Computed values

monoclinic NbSb2(001)/tetragonal MgSiAs2(110) Schottky contact; r²SCAN+rVV10 with HSE06 band edges (remark: this method failed a lab check: a barrier's change between two metals on one substrate); Schottky barrier to the conduction band: 0.561 eV; Schottky barrier to the valence band: 1.20 eV
ErScIn (P63/mmc, No. 194); r2SCAN (remark: 4f moments left out); magnetic moment per atom: 0.3 μ_B/atom
amorphous Sr0.6P0.4O1.6 on GaN; r2SCAN (remark: a learned potential made the glass); dielectric film density: 3.59 g/cm3; optical permittivity of the dielectric: 2.54
Zr3GaN (Cmcm, No. 63); r2SCAN; bulk modulus K: 153 GPa
Rh(111) bonded to corundum-type In2O3(0001); r²SCAN+rVV10 with HSE06 band edges; Schottky barrier to the conduction band: 0.195 eV
cubic ScSe(100)/tetragonal FeGa3(001) Schottky contact; r²SCAN+rVV10 with HSE06 band edges (remark: this method failed a lab check: a barrier's change between two metals on one substrate); Schottky barrier to the conduction band: 0.559 eV; Schottky barrier to the valence band: 0.362 eV
a-SiO2 with a Tl metal gate; r²SCAN with HSE06 band edges (remark: a learned potential made the glass; doubtful); Schottky barrier to the valence band: 5.64 eV
a-ZrO2 with a Tc3Zr metal gate; r2SCAN (remark: a learned potential made the glass); work function Φ of the detached electrode: 3.89 eV; unrelaxed work of separation: 3.03 J/m^2
orthorhombic Ni2Si; r2SCAN; bulk modulus K: 215 GPa; vs lab value: bulk modulus 147 GPa (Pbnm, third-order Birch-Murnaghan fit to 75 GPa, X-ray diffraction)
cubic SrSe(100) covered by tetragonal SrS2(001); r²SCAN+rVV10; work of separation (WoS): 0.465 J/m^2; d_min (film–substrate): 3.10 Å; interface dipole barrier: 0.291 eV
monoclinic Al2O3(100) covered by hexagonal InGaO3(11-20); r²SCAN+rVV10; work of separation (WoS): 1.19 J/m^2; d_min (film–substrate): 1.85 Å; interface dipole barrier: -0.981 eV
cubic CaS(100) grown on trigonal MgAl2C2(0001); r²SCAN+rVV10 with HSE06 band edges; valence band offset ΔE_v (positive if lower in MgAl2C2): -2.11 eV; conduction band offset ΔE_c (positive if lower in MgAl2C2): -1.24 eV
IrO2(110)/1L SnS2 contact; r²SCAN+rVV10; unrelaxed work of separation W_sep: 0.398 J/m^2; interlayer distance: 2.23 Å; contact work function: 6.02 eV; vacuum level change (sheet-covered minus bare surface): -0.161 eV
orthorhombic Ca2Si(011) covered by orthorhombic YAlO3(100); r²SCAN+rVV10; work of separation (WoS): 1.42 J/m^2; d_min (film–substrate): 2.18 Å; interface dipole barrier: 0.135 eV
rhombohedral AlF3(01-12) grown on tetragonal SnO2(100), fit 2; r²SCAN+rVV10 with HSE06 band edges; valence band offset ΔE_v (positive if lower in SnO2): -2.26 eV; conduction band offset ΔE_c (positive if lower in SnO2): 5.63 eV
graphite (C) (P63/mmc); r²SCAN+rVV10; volumetric mass density: 2.29 g/cm3; E_hull (compound itself excluded from the hull): 0 meV per atom; E_coh: 7.71 eV/atom; electronic density of states at the Fermi level N(E_F): 0.00 per eV per atom; vs lab value: density 3.51 g/cm³ (lonsdaleite (hexagonal diamond), calculated density), cohesive energy 170 kcal/mol (graphite, approximate)
fcc Ag(100)/β-Lu2Si2O7(010) Schottky contact, fit 2; r²SCAN+rVV10 with HSE06 band edges (remark: this method failed a lab check: a barrier's change between two metals on one substrate); Schottky barrier to the conduction band: 3.13 eV; Schottky barrier to the valence band: 3.59 eV
α-Cr2O3(0001) grown on cubic BAs(110); r²SCAN+rVV10 with HSE06 band edges; valence band offset ΔE_v (positive if lower in BAs): -1.74 eV; conduction band offset ΔE_c (positive if lower in BAs): 1.05 eV
tetragonal SnO2(100) covered by β-BeO2H2(001), fit 2; r²SCAN+rVV10; work of separation (WoS): 1.48 J/m^2; d_min (film–substrate): 1.56 Å; interface dipole barrier: -1.41 eV
cubic CaS(100) grown on hexagonal TlInS2(10-12), fit 2; r²SCAN+rVV10 with HSE06 band edges; valence band offset ΔE_v (positive if lower in TlInS2): -0.444 eV; conduction band offset ΔE_c (positive if lower in TlInS2): 2.17 eV
Im-3m K(110) on P63mc CdSe(11-20); r²SCAN+rVV10 (remark: this method failed a lab check: work of separation); work of separation (WoS): 0.718 J/m^2
MgBr2 on HfSe2; HSE06 with r²SCAN's spin-orbit shift; calculated E_g(HfSe2): 1.13 eV; calculated E_g(MgBr2): 5.90 eV
cubic TaN(100) covered by tetragonal Nb4O5(100); r²SCAN+rVV10; work of separation (WoS): 3.26 J/m^2; d_min (film–substrate): 2.07 Å; work function of Nb4O5 minus that of TaN: 0.531 eV
trigonal BaMg2Bi2(10-11) covered by rock-salt NaH(100); r²SCAN+rVV10; work of separation (WoS): 0.367 J/m^2; d_min (film–substrate): 1.97 Å; interface dipole barrier: -1.25 eV